Computed values

At the r2SCAN+rVV10 level, the etch step (*O)2Si(OH)2 + H2O(g) → (*O)Si(OH)3 + *OH (H2O breaking the Si-O back bond; once the site has reacted with 1 H2O) on α-cristobalite SiO2(101) with 4.9 NH2 per nm² (1.63 nm² cell) (remark: this method missed its lab check on barriers; the surface is metastable, as it has a lower form) shows an activation energy from the adsorbed state of 1.52 eV, a transition-state energy relative to the separated reactants of 0.96 eV and a backward barrier of 0.91 eV.
According to RPBE//r2SCAN+rVV10, the reaction C2H4(g) → C2H4* (addition to dangling bonds; one C atom bonds to each site) at two top atoms that face each other across a trough (bare Ge and bare Ge) on otherwise H-passivated Ge(110) surface (1.36 nm² simulation cell) (remark: r2SCAN+rVV10 missed its lab check on barriers) has an activation energy from the adsorbed state of 0.06 eV, a transition-state energy relative to the separated reactants of 0.12 eV, a reverse activation barrier E<sub>a</sub>(rev) of 1.47 eV and an energetic span δE, max(E<sub>j</sub> − E<sub>i</sub>) with state j after state i of 0.12 eV.